First-principles data

Al(111) surface carrying 29.0 adsorbed hydrogen atoms per nm², with no termination before adsorption, 0.83 nm² supercell by r2SCAN+rVV10 (remark: a rebuilt layer, which a real surface needn't reach; from a provisional projection) => mean ICOHP of the intact back bonds to Al before the modification (surface Al bonded to 1 H of the added atoms) -1.82 eV, mean ICOHP of the intact back bonds to Al after the modification (surface Al bonded to 1 H of the added atoms) -1.86 eV
initially bare α-Al2O3(0001), after adsorbing 5.1 HCl per nm², 1.37 nm² cell by r2SCAN+rVV10 (remark: from a provisional projection) => mean ICOHP of the intact back bonds to Al before the modification (surface O bonded to 1 H of the added atoms) -5.83 eV, mean ICOHP of the intact back bonds to Al after the modification (surface O bonded to 1 H of the added atoms) -4.00 eV
initially clean NiAl(110) after adsorption of 4.3 Br atoms per nm², 0.92 nm² supercell by r2SCAN+rVV10 (remark: from a provisional projection) => mean ICOHP of the intact back bonds to Al before the modification (surface Ni bonded to 1 Br of the added atoms) -1.56 eV, mean ICOHP of the intact back bonds to Al after the modification (surface Ni bonded to 1 Br of the added atoms) -1.44 eV